formula, space group, functional, "computed smallest direct band-gap energy Eg,dir [eV]"
Cr(SO4)2Br, C2/m, DFT-HSE06, 0.31